First-principles data

1. BaCo2(PO4)2 (space group R-3): r²SCAN+U magnetic polarization J 0.44 T